DFT results

ZrSnS₂Se₂, 2D form
functional: DFT-PBE
remark: doubtful
work function: 6.03 eV

NbMoS4, sheet, -0.75% uniaxial strain in its plane, at right angles to a shortest lattice vector
functional: DFT-PBEsol
work function: 6.02 eV

Nb₂Se₃Te, 2D form
functional: DFT-PBEsol
remark: doubtful
work function: 5.49 eV

HfPtS2Te2, sheet
functional: DFT (LDA)
remark: doubtful
work function: 4.74 eV

Mo₃SnTe₈, 2D form, biaxially strained in plane by +1.2%
functional: PBE+D3(BJ)
remark: doubtful
work function: 4.57 eV

VPBr, 2D form, biaxially strained in plane by +1%
functional: DFT-PBE
remark: doubtful
work function: 3.95 eV

HfTiSSe₃, 2D form
functional: DFT-PBE
work function: 5.36 eV

HfSnSe₂Te₂, 2D form
functional: AM05
remark: doubtful
work function: 5.36 eV

ZrTe5, sheet, +0.75% biaxial strain in its plane
functional: DFT-PBE
remark: doubtful
work function: 4.45 eV

TaMoS₄, 2D form, biaxially strained in plane by +4.5%
functional: DFT-PBEsol
work function: 6.12 eV

CoBr₂, 2D form
functional: DFT-PBEsol
work function: 5.69 eV

HfTaS2Te2, sheet, -0.5% biaxial strain in its plane
functional: DFT-PBEsol
work function: 4.57 eV